An In atom (bonded to 6 O at 2.05 to 2.50 Å) in a-InGaZnO<sub>4</sub> cooled at a rate of 270 × 10¹² K/s (defect-free, melt-quenched sample 2) was studied in HSE06 on r2SCAN geometries (remark: such values missed their lab check, which had only other elements; a learned potential made the glass), where its quadrupole coupling C_Q of ¹¹⁵In equals 216 MHz.